DFT results

α-cristobalite SiO₂(101) with 4.9 Q³ silanols/nm², O atom (in C5H7HfO2; bonded to H and Hf; accepting an H bond from O, donating an H bond to O; one of 2 alike) of the adsorbed product of the step O-Hf(C5H5)(NMe2)(OH)* + H2O → O-Hf(C5H5)(OH)2* + HNMe2 (earlier: HfCp(NMe2)3 binds at O-H and loses NMe2 as HNMe2, then H2O replaces the grafted group's NMe2 with OH, releasing HNMe2), 0.61 nm⁻² coverage
functional: r2SCAN+rVV10
remark: the product may have lower forms
bond length O-H: 0.97 Å
bond length O-Hf: 1.98 Å
hydrogen-bond length from H to its acceptor (accepted from O): 1.84 Å
hydrogen-bond length from H to its acceptor (donated to O): 2.28 Å
height above the adsorbate-free surface's top heavy atom: 1.5 Å

clean Si-Co-Si trilayer-terminated CoSi₂(111), O atom (bonded to H and C) of intact adsorbed EtCOOH, 0.91 nm⁻² coverage
functional: r2SCAN+rVV10
remark: at best metastable, as a reacted form is lower
bond length O-H: 1.03 Å
bond length O-C: 1.29 Å
height above the adsorbate-free surface's top heavy atom: 2.6 Å